Simulation summary

[PBEsol on HSE06 geometries] Si, Cr substitutional, charge 0, spin 1, about Td symmetry (remark: may be spin-contaminated): net spin magnetization summed over all Cr sites = 2.68 electrons, net spin magnetization summed over all Si sites = -0.68 electrons
[transition-state theory on rev-vdW-DF2//r2SCAN+rVV10] Ru (0001), bare, tetrakis(dimethylamido)hafnium adsorbed on a full inhibitor layer of hexafluoroacetylacetone (enol) (bound by Hhfac → C5HO2F6* + ½ H2; 2.5 per nm²), 1.57 nm² cell, gas at 10 Pa (remark: not checked against measurements; with estimated vibrations): log10 θ_mol,eq (fractional, non-reactive) at 250 °C = -9.1
[r2SCAN+rVV10] a 2-atom Sb cluster on bare NiSi(010), in the setting Pnma, whose b is the shortest axis, lowest form found, including any reaction with the surface (remark: may include a change of the surface itself; it reacts with the surface, and a lower structure may well be missing; the thin slab distorts; the surface is metastable, as it has a lower form): closest Sb···Sb contact within the cluster = 2.88 Å, shortest interatomic distance to Ni in the surface = 2.56 Å, net Bader charge of the cluster = 0.10 e, total Hirshfeld spin moment of the cluster = 0.0 μ_B, cluster–substrate binding energy excluding the relaxation of the detached cluster (positive = bound) = 5.50 eV
[HISS] H interstitial at the SiO2/Si0.5Ge0.5(001) interface (Si0.5Ge0.5 strained to Si), 2.1 Å into the Si0.5Ge0.5 from interface 1, bonded to 2 Si at charge +1, bonded to 1 Si at charge -1 (remark: one site in one model; a metastable level in HSE06; includes a wider rearrangement of the stack; the same calculation in HSE06 missed its lab check): Fermi level position above the Si0.5Ge0.5 VBM where the stable charge state changes between +1 and 0 = 0.59 eV